DFT results

HfTa2MoC3 in R3m, (11-20)-oriented surface, 7.8 Å thick film / HSE06 / density of states within about 0.2 eV of the Fermi level: 0.399 states/eV per atom
Sc2Ni2Zn in Immm / r2SCAN+rVV10 / density of states within about 0.2 eV of the Fermi level: 0.593 states/eV per atom
CaLa2Pt2 in P4/mbm, (100)-oriented surface, 11.9 Å thick film / HSE06 / density of states within about 0.2 eV of the Fermi level: 0.729 states/eV per atom
BaPtAuBiSb in P21/m, (010)-oriented surface, 7.2 Å thick film / HSE06 (remark: doubtful) / density of states within about 0.2 eV of the Fermi level: 0.417 states/eV per atom
ScZr8 in I4/mmm, (001)-oriented surface, 8.8 Å thick film / r2SCAN+SOC / density of states within about 0.2 eV of the Fermi level: 1.782 states/eV per atom
Ir2Rh in Immm, (001)-oriented surface, 4.0 Å thick film / HSE06 / density of states within about 0.2 eV of the Fermi level: 1.311 states/eV per atom
Fe2Pt3 in Fdd2, (100)-oriented surface, 4.6 Å thick film / LDA / density of states within about 0.2 eV of the Fermi level: 1.003 states/eV per atom / spin polarisation near the Fermi level: -56.99 % / largest spin moment on one atom: 3.123 μB
TiAl2 in Pmmn / LDA / density of states within about 0.2 eV of the Fermi level: 0.725 states/eV per atom
Pd3Ge in Pnma, (010)-oriented surface, 7.8 Å thick film / r2SCAN / density of states within about 0.2 eV of the Fermi level: 0.464 states/eV per atom
Sr2Pt2Pd2P3 in I-4m2, (100)-oriented surface, 8.3 Å thick film / PBEsol / density of states within about 0.2 eV of the Fermi level: 0.503 states/eV per atom
IrRhZnSi in F-43m, (110)-oriented surface, 6.3 Å thick film / BEEF-vdW (remark: doubtful) / density of states within about 0.2 eV of the Fermi level: 0.489 states/eV per atom
Sc4Pd2Al in R-3m, (0001)-oriented surface, 7.3 Å thick film / r2SCAN / density of states within about 0.2 eV of the Fermi level: 0.767 states/eV per atom
Co3AgCu3 in R3m, (11-20)-oriented surface, 5.1 Å thick film / LDA / density of states within about 0.2 eV of the Fermi level: 0.794 states/eV per atom / spin polarisation near the Fermi level: -56.04 % / largest spin moment on one atom: 1.811 μB
V5GaAl2, film with its surfaces parallel to the (100) planes, ~9 Å thick ({110} of the parent tetragonal lattice), outermost Al replaced by In / PBEsol / density of states within about 0.2 eV of the Fermi level: 0.890 states/eV per atom
IrPd5 in P-6m2, (11-20)-oriented surface, 5.5 Å thick film / r2SCAN+SOC / density of states within about 0.2 eV of the Fermi level: 1.783 states/eV per atom
Y2NiSi2 in C2/m, (001) surface, 8.8 Å film / LDA / density of states within about 0.2 eV of the Fermi level: 0.542 states/eV per atom
LaOsGe3 in I4mm, (100) surface, 13.2 Å film / PBEsol / density of states within about 0.2 eV of the Fermi level: 0.444 states/eV per atom
Ir2Rh7 in P-31m / r2SCAN-L / density of states within about 0.2 eV of the Fermi level: 1.250 states/eV per atom
YCoSb2 in P4/nmm, (100)-oriented surface, 8.5 Å thick film / PBEsol / density of states within about 0.2 eV of the Fermi level: 0.670 states/eV per atom / spin polarisation near the Fermi level: -3.11 % / largest spin moment on one atom: 0.653 μB
Sc3Cu in Immm, (010)-oriented surface, 4.8 Å thick film / vdW-DF2 / density of states within about 0.2 eV of the Fermi level: 2.029 states/eV per atom
L12 VPd3 / LDA / density of states within about 0.2 eV of the Fermi level: 1.197 states/eV per atom / mean Fermi velocity: 2.106 10⁵ m/s / spin polarisation near the Fermi level: 89.24 % / largest spin moment on one atom: 1.295 μB
YbCeSe3 in Cmcm / PBEsol (remark: doubtful) / density of states within about 0.2 eV of the Fermi level: 4.093 states/eV per atom
FeCoNi in P4/mmm, (110)-oriented surface, 5.2 Å thick film / optPBE-vdW / density of states within about 0.2 eV of the Fermi level: 1.265 states/eV per atom / spin polarisation near the Fermi level: -76.31 % / largest spin moment on one atom: 2.930 μB
Rh3NiB2 in C2/m, (100)-oriented surface, 5.5 Å thick film / N12 / density of states within about 0.2 eV of the Fermi level: 1.238 states/eV per atom
Y3PdZn3Ge2 in P-62m, (10-10)-oriented surface, 17.8 Å thick film / r2SCAN / density of states within about 0.2 eV of the Fermi level: 0.403 states/eV per atom
MnFe2Ge in Fm-3m / r2SCAN+SOC / density of states within about 0.2 eV of the Fermi level: 0.907 states/eV per atom / largest spin moment on one atom: 2.283 μB / largest orbital moment on one atom, in size: 0.054 μB
Zr3C2 in R-3m, (11-20)-oriented surface, 8.3 Å thick film / r2SCAN / density of states within about 0.2 eV of the Fermi level: 0.564 states/eV per atom
CrPtNi3 in C2/m, (100)-oriented surface, 19.0 Å thick film / r2SCAN+rVV10 / density of states within about 0.2 eV of the Fermi level: 1.397 states/eV per atom
NiAl2, (100) film, about 8 Å thick ({100} on the underlying tetragonal axes) / HSE06 / density of states within about 0.2 eV of the Fermi level: 0.191 states/eV per atom
marcasite-type NiSe2 in Pnnm, (001)-oriented surface, 9.1 Å thick film / r2SCAN / density of states within about 0.2 eV of the Fermi level: 0.712 states/eV per atom
La2Pd2SiAs in P-6m2, (11-20)-oriented surface, 10.7 Å thick film / r2SCAN / density of states within about 0.2 eV of the Fermi level: 0.611 states/eV per atom
UBC in Cmcm, (100)-oriented surface, 7.2 Å thick film / PBEsol / density of states within about 0.2 eV of the Fermi level: 1.395 states/eV per atom